Calculated properties

formula  case  method  remark  result
reaction Ni(CH2CHCH2)(Cp)* → Ni(CH2CHCH)(Cp)* + H* on Al/Ni-terminated NiAl(110) precovered with 12.8 Al per nm²  periodic surface cell of 0.94 square nanometres  harmonic transition-state theory on rev-vdW-DF2  this method missed its lab check on clean surfaces' barriers; the surface itself rearranges; may be too fast, as any rise to the separated fragments isn't counted  log10 of the forward rate constant in s⁻¹ (200 °C) 4.1; log10 of the forward rate constant in s⁻¹ (300 °C) 5.7; log10 of the forward rate constant in s⁻¹ (400 °C) 6.7; log10 of the reaction probability per collision from the gas (300 °C) 0.0
Si2H6* dissociation to 2 SiH3* on Mo(321) pre-covered with 7.2 Cl atoms/nm²  periodic surface cell of 1.11 square nanometres  harmonic transition-state theory on r²SCAN+rVV10//rev-vdW-DF2  the same calculation in rev-vdW-DF2 missed its lab check on clean surfaces' barriers; the layer rearranges into a higher form than its reference, and a lower one may exist; an adsorbed state may be short-lived; it may split as it lands; only an estimate, as no saddle converged  log10 of the forward rate constant in s⁻¹ (200 °C) 9.6; log10 of the forward rate constant in s⁻¹ (300 °C) 10.1; log10 of the forward rate constant in s⁻¹ (400 °C) 10.5
conversion of the ring species cyclo[CH2CH2CH2CH2CH2CH2]* to cyclo[CH2CH2CH2CH2CH2CH]* with release of H* onto Al/Ru-terminated RuAl(110)  -  harmonic transition-state theory on RPBE//rev-vdW-DF2  the reactant is unbound in this method, so this means little  log10 of the forward rate constant in s⁻¹ (200 °C) 4.1; log10 of the forward rate constant in s⁻¹ (300 °C) 5.6; log10 of the forward rate constant in s⁻¹ (400 °C) 6.7
reaction SiH* → H* + Si* on Si-terminated Mo3Si(110) precovered with 4.4 Cl per nm²  periodic surface cell of 1.35 square nanometres  harmonic transition-state theory on optB88-vdW//rev-vdW-DF2  the same calculation in rev-vdW-DF2 missed its lab check on clean surfaces' barriers  log10 of the forward rate constant in s⁻¹ (200 °C) 8.9; log10 of the forward rate constant in s⁻¹ (300 °C) 9.7; log10 of the forward rate constant in s⁻¹ (400 °C) 10.2; log10 of the backward rate constant in s⁻¹ (300 °C, per site at unit coverages) 11.5
the reaction cyclo[CCCHCHCHCH]* → CCHCHCHCHC* on Pt(111)  -  harmonic transition-state theory on RPBE//rev-vdW-DF2  -  log10 of the forward rate constant in s⁻¹ (200 °C) -1.0; log10 of the forward rate constant in s⁻¹ (300 °C) 1.5; log10 of the forward rate constant in s⁻¹ (400 °C) 3.2; log10 of the backward rate constant in s⁻¹ (300 °C) 0.8
dissociation of adsorbed CH2CCHNCH into adsorbed CH2CCHN and CH on the (101) surface of θ-CuAl2, Al/Cu-terminated  -  harmonic transition-state theory on RPBE//rev-vdW-DF2  the surface itself rearranges  log10 of the forward rate constant in s⁻¹ (200 °C) -1.9; log10 of the forward rate constant in s⁻¹ (300 °C) 0.8; log10 of the forward rate constant in s⁻¹ (400 °C) 2.7; log10 of the backward rate constant in s⁻¹ (300 °C, per site at unit coverages) 0.7
decomposition of adsorbed COOH to adsorbed CO and adsorbed OH on the Ir(100) surface  -  harmonic transition-state theory on rev-vdW-DF2  this method missed its lab check on barriers  log10 of the forward rate constant in s⁻¹ (200 °C) 8.2; log10 of the forward rate constant in s⁻¹ (300 °C) 9.1; log10 of the forward rate constant in s⁻¹ (400 °C) 9.8; log10 of the backward rate constant in s⁻¹ (300 °C, per site at unit coverages) 2.2
splitting of surface-bound SiH2N(CH3)2 into surface-bound SiHN(CH3)2 and one hydrogen adatom on the molybdenum/silicon-terminated (110) face of tetragonal MoSi2  -  harmonic transition-state theory on optB88-vdW//rev-vdW-DF2  the same calculation in rev-vdW-DF2 missed its lab check on barriers  log10 of the forward rate constant in s⁻¹ (200 °C) 9.9; log10 of the forward rate constant in s⁻¹ (300 °C) 10.6; log10 of the forward rate constant in s⁻¹ (400 °C) 11.2; log10 of the backward rate constant in s⁻¹ (300 °C, per site at unit coverages) 10.3
SiFN(CH3)2* dissociation to N(CH3)2* and SiF* on the mixed Ni/Si termination of NiSi(010) (b < a < c setting)  -  harmonic transition-state theory on RPBE//rev-vdW-DF2  -  log10 of the forward rate constant in s⁻¹ (200 °C) 11.3; log10 of the forward rate constant in s⁻¹ (300 °C) 11.7; log10 of the forward rate constant in s⁻¹ (400 °C) 11.9; log10 of the backward rate constant in s⁻¹ (300 °C, per site at unit coverages) 12.3
reaction HI* → H* + I* on Ru(0001) precovered with 1.9 (EtCp) per nm²  periodic surface cell of 1.59 square nanometres  harmonic transition-state theory on RPBE//rev-vdW-DF2  the reactant is unbound in this method, so this means little  log10 of the forward rate constant in s⁻¹ (200 °C) 8.2; log10 of the forward rate constant in s⁻¹ (300 °C) 9.0; log10 of the forward rate constant in s⁻¹ (400 °C) 9.6
the reaction SiFN(CH3)2* → SiN(CH3)2* + F* on Si-terminated ZrSi2(021) (axes c < a < b)  -  harmonic transition-state theory on optB88-vdW//rev-vdW-DF2  the same calculation in rev-vdW-DF2 missed its lab check on barriers; the barrier may be too low, as DFT didn't follow the whole path  log10 of the forward rate constant in s⁻¹ (200 °C) 7.9; log10 of the forward rate constant in s⁻¹ (300 °C) 8.8; log10 of the forward rate constant in s⁻¹ (400 °C) 9.5; log10 of the backward rate constant in s⁻¹ (300 °C, per site at unit coverages) 5.8
reaction HfHCp(NH)Cl* → HfCp(NH)Cl* + H* on Hf/N-terminated HfN(100)  -  harmonic transition-state theory on RPBE//rev-vdW-DF2  -  log10 of the forward rate constant in s⁻¹ (200 °C) 4.7; log10 of the forward rate constant in s⁻¹ (300 °C) 6.2; log10 of the forward rate constant in s⁻¹ (400 °C) 7.2; log10 of the backward rate constant in s⁻¹ (300 °C, per site at unit coverages) 9.6